Computed values

Si(110):H (1 H per top Si), etch step (*Si)(*SiH)2Si(NH2) + HF(g) → (*Si)(*SiH)SiF(NH2) + *SiH2 (HF breaking the Si-Si chain bond), 1.25 nm² supercell by r²SCAN+rVV10 (remark: its k-points omit Γ, so the gap may be too wide) → highest occupied level of the slab (before the step, relative to vacuum) -5.25 eV, lowest unoccupied level of the slab (before the step, relative to vacuum) -3.18 eV
amorphous In-Ga-Zn oxide (In:Ga:Zn = 1:1:4), Zn atom (bonded to 4 O; 3.91 Å from the defect) at an O vacancy (charge +2; the missing O was bonded to 1 In and 2 Zn; nearest metals Zn at 1.9 Å, Zn at 2.2 Å, Zn at 2.6 Å, In at 3.0 Å and In at 3.4 Å) by LAK on r²SCAN geometries (remark: such values missed their lab check; a learned potential made the glass; the sign means little, as η is near 1) → quadrupole coupling C_Q of ⁶⁷Zn -19.5 MHz
Si3H8(a) → SiH3SiH2SiH2(a) + H(a) on Si-terminated NbSi2(10-12) predosed to a coverage of 5.2 I atoms/nm², 1.53 nm² surface supercell by RPBE//rev-vdW-DF2 (remark: the surface itself rearranges; the layer rearranges into a higher form than its reference, and a lower one may exist; any barrier to entering the layer is left out; no saddle, as the path falls straight to the products) → energy of the proposed path's top relative to the gas-phase reactant 0.64 eV
hydroxylated monoclinic ZrO2(-111), with 4.5 bridging OH per nm², C atom (in C9H17N2O3Zr; bonded to 3 H and N; one of 3 alike) of the adsorbed product of the step O-Zr(C5H5)(NMe2)2* + O3 → O-Zr(C5H5)(NMe2)(NMeCH2-OOOH)* (earlier: ZrCp(NMe2)3 binds at O-H and loses NMe2 as HNMe2), coverage 0.75 per nm² by r²SCAN on r²SCAN+rVV10 geometries (remark: the product may have lower forms) → Bader charge of C (ground state) 0.31 e, Bader charge of C (with the core hole, counting its charge) -0.77 e, adsorbate's gain of Bader electrons with the core hole (which overstates the charge transfer) 0.17, range of the initial-state C 1s shifts over the like atoms (highest less lowest) 0.41 eV
gold in #225, shear plane (111), shear direction [1-10], remaining stresses zero by DFT (PBEsol) (remark: so low a stress is rough, and there may be a later peak) → true shear stress (at 17.5% shear strain) 0.56 GPa
additional tin atom in the amorphous TiO2 matrix, mean of per-cell minimum-energy sites by PBEsol on r²SCAN geometries (remark: not checked against measurements; a learned potential made the glass; a charge between them is left out, as it didn't stay on the guest) → transition level above valence band (+4/+2) 1.93 eV
VAl3 in I4/mmm, D022 structure, in tension along [110], other stresses relaxed by DFT (r2SCAN) → distance between the V-Al neighbours that the load stretches most (at 12.5% tensile strain) 2.977 Å, distance between the V-Al neighbours that the load stretches most (at 15% tensile strain) 3.043 Å, distance between the V-Al neighbours that the load stretches most (at 17.5% tensile strain) 3.109 Å, distance between the V-Al neighbours that the load stretches most (at 20% tensile strain) 3.175 Å, distance between the V-Al neighbours that the load stretches most (at 22.5% tensile strain) 3.241 Å
WSe2, recoiling Se atom, 2H polytype, bonded to 3 W, 150-atom cell at 0 K, at r2SCAN+rVV10's lattice, kicked along [0.8 -1 0.2 -0.14], 60° from pointing at a bonded neighbour, on a line that passes 1.5 Å from the Se atom 3.0 Å ahead, one trajectory after a recoil of 15.7 eV by RPBE on r²SCAN geometries (remark: not checked against measurements; may be off, as a trajectory didn't conserve energy well) → potential energy over the perfect crystal's (at the trajectory's highest frame) 11.73 eV
reaction Ni(CH2CHCH)* → Ni* + CH2CHCH* on Ni-terminated δ-Ni2Si(100) (axes b < a < c) precovered with 8.6 SiCl per nm², 1.05 nm² surface supercell by r²SCAN+rVV10//rev-vdW-DF2 (remark: the same calculation in rev-vdW-DF2 missed its lab check on clean surfaces' barriers; the layer has a lower arrangement that the search missed; the barrier may be far too high, as the path may not begin at the reactant's lowest pose; the saddle has no imaginary mode on a rigid slab; the layer rearranges into a higher form than its reference, and a lower one may exist) → energy of the transition state less that on the clean surface, both relative to the gas 3.35 eV
the reaction Mo(HCl)(NH)* → Mo(NH)* + HCl* on β-Mo2N(001) by non-spin-polarized r²SCAN+rVV10//rev-vdW-DF2 in VASP (remark: the same calculation in rev-vdW-DF2 missed its lab check; these minima needn't be the lowest) → forward barrier from the local minimum just before the transition state 0.380 eV, reverse barrier from the local minimum just after the transition state 0.171 eV
gallium monoarsenide, pair made of an O-for-As substitution and a Ga antisite on the As site, charge +1, atom: As with 4 Ga at 2.48 to 2.58 Å, 3.6 Å from the defect by PBEsol ΔSCF on r²SCAN geometries (remark: such values missed their lab check; the ground state's spin is unsure; one k-point can split like atoms by about 0.3 eV; less sure, as charge may have moved towards the hole) → core-level As 3d binding-energy shift (relative to the perfect crystal) 0.26 eV
first transition state in the aqueous cleavage of the Si-Si bond of SiHF-Si on an edge of a ten-atom cage cut from silicon and capped with H, as on a (100) face (a cluster model of silicon) by water (helped by H3PO4), 3 further explicit waters, etchant at 1 mol/L, associative path; at this point: Si-O forms and H transfer by B3LYP-D4/C-PCM → Si-Si distance (bond to the leaving group) 2.383 Å, magnitude of the imaginary frequency 90 cm-1, Si-O distance (forming bond) 1.942 Å, angle between the forming bond and the bond to the leaving group 147 degrees
adsorbate-free Ni(111) surface, ordered monolayer of the alcohol C10H5F17O (R-OH → RO* + ½ H2, R = 1H,1H,2H,2H-perfluorodecyl), 1-molecule cell, 2.75 molecules/nm² by optB88-vdW on rev-vdW-DF2 geometries (remark: not checked against measurements; noisy by about 0.05 eV) → work function of the uncoated surface 5.38 eV
bare Mo(110) slab, C atom (bonded to H and 2 C, and to Mo of the surface; C-C 1.49 Å, C-surface Mo 2.09 Å; one of 2 alike) of intact adsorbed Mo(C6H6)2, surface concentration Γ = 0.89 nm⁻² by PBEsol ΔSCF on r²SCAN+rVV10 geometries (remark: not checked against measurements; partly dissociated, with a bond stretched by over 18%) → core-level C 1s binding-energy shift (relative to C bonded to H, 2 C and Mo in gaseous Mo(C6H6)2, after adding the adsorbate-free surface's work function) -1.38 eV
Si dangling bond (backed by three Si) with added CH3 near the interface of SiO2 on Si0.75Ge0.25(001) strained to Si, depth in Si0.75Ge0.25 = 0.8 Å, relative to interface 2 by hybrid DFT (HSE06) (remark: one site in one model; its depth differs with its charge) → net spin moment (charge state 0) 0.00 μB
hydroxylated α-cristobalite SiO2(101) (single silanols, 4.9 OH/nm²), band of the symmetric C-H stretch of CH3 bonded to Si (3 modes per cell) at the reacting site before the step O-SiMe3* + InMe3 → O-InMe2* + SiMe4 (earlier: SiMe3(NMe2) binds at O-H and loses NMe2 as HNMe2), 1.6 nm² supercell by DFT (PBEsol) (remark: not checked against measurements) → infrared intensity (per cell, field normal to the surface) 1.6 km/mol
Al2SbAs in #115, Ge-for-As substitution, chemically ordered alloy by r²SCAN+rVV10 with HSE06 band edges (remark: this method missed its lab check) → highest stable charge 0.00 e, lowest stable charge -1 e
a single Mg adatom on Pd(100) by DFT (PBEsol) → distance to the nearest Pd atom (at the easiest hop's saddle) 2.45 Å, height above the clean surface's outermost atom (at the easiest hop's saddle) 1.94 Å, Bader charge (at the easiest hop's saddle) 1.19 e, magnitude of its Hirshfeld spin moment (at the easiest hop's saddle) 0.00 μB
alpha-aluminum(III) oxide in #167, pair made of a Zn-for-Al substitution and a C-for-O substitution, charge +1, atom: Zn with 5 O at 1.86 to 2.32 Å and 1 C at 2.01 Å, part of the defect by PBEsol ΔSCF on r²SCAN geometries (remark: such values missed their lab check, which had only other elements) → core-level Zn 2p binding-energy shift (relative to Zn on Al's site at charge -1) 1.21 eV
amorphous multicomponent oxide with In, Ga and Zn cations in a mole ratio of 1:1:2, Zn atom (bonded to 5 O; to 4 O without the defect; 2.45 Å from the defect) at an O vacancy with one H 4.8 Å away (charge -1; as H on metal; the missing O was bonded to 1 In and 2 Zn; the metals nearest to the vacant site are In at 1.4 Å, Zn at 2.0 Å, Zn at 2.5 Å, Zn at 3.1 Å and Zn at 3.3 Å) by DFT (r2SCAN) (remark: not checked against measurements; a learned potential made the glass; metals trap two of the electrons, and in HSE06 such forms are almost never as stable as charge +1; without the cell's charged background, about 0.2 eV higher per unit of positive charge; with the core hole its sign may differ) → initial-state Zn 1s binding-energy shift (relative to its element's mean in the defect-free film) -0.15 eV, initial-state Zn 1s binding-energy shift (relative to the same atom without the defect) -0.38 eV
bare WC(0001), ending in W, ordered monolayer of the carboxylic acid C19H38O2 (R-COOH → RCOO* + ½ H2, R = octadecyl), 2-molecule cell, 5.47 molecules/nm² by r²SCAN+rVV10 on rev-vdW-DF2 geometries (remark: this kind of calculation missed its lab check; such changes were mostly too negative; a carboxylate has bent over, and binds through its carbon too) → change in work function on coating -1.38 eV
C at the coincidence-site interface joining W(001) to TiN(001), solute on an W site 2.0 Å from the interface, one per 0.80 nm², 8:9 cell match, 45° rotation, TiN strain -0.2% and -0.2% by DFT (r2SCAN) (remark: not checked against measurements; an idealized interface, with no sites tried inside the TiN; the solute relaxes over 1 Å off that site) → segregation energy from an interstitial site in bulk W (negative if bound) -2.44 eV
the aqueous oxidation of the Ge-Si bond of GeH3-SiH3 (a cluster model of SiGe) by H2SO5, 3 further explicit waters, etchant at 1 mol/L, its parts already together, one-step oxidation by LC-ωPBE-D3(BJ)/SMD//B3LYP-D4 (remark: this method missed its lab check; ωB97M-V's barriers for Ge and SiGe are far above those from measured etch rates) → Gibbs energy barrier at 25 °C (largest rise from the reactants or any minimum reached first) 145.5 kJ/mol, log10 of the Eyring rate per bond in s⁻¹ (25 °C, 1 mol/L of preassociated etchant) -12.7
Be/Ge co-substituted wurtzite GaN with cation-site fractions of 8.33% Be and 8.33% Ge, zero pressure, single Ga40Be4Ge4N48 SQS realization, uniform (no nucleation or domain walls) switching through the layered hexagonal structure by r²SCAN+rVV10 → volume per cation site (at the transition state) 21.72 Å³, c/a ratio (at the transition state) 1.462, calculated band gap (at the transition state) 1.77 eV